DFT results

Al2Ru3Cu [P-3m1, trigonal] / PET-OMat-S (machine-learned potential) / lowest optical phonon at the zone centre (negative if imaginary): 122.7 cm⁻¹
CsCl-type CoSi [Pm-3m], +1.2% biaxial strain in the (111) plane / DFT-PBE / lowest optical phonon at the zone centre (negative if imaginary): 237.5 cm⁻¹
HgZn2STe2 [P3m1] / DFT-r2SCAN / lowest optical phonon at the zone centre (negative if imaginary): 22.53 cm⁻¹
ScMn2CrN [P4/mmm, tetragonal] / PET-OMat-S (machine-learned potential) / lowest optical phonon at the zone centre (negative if imaginary): 132.3 cm⁻¹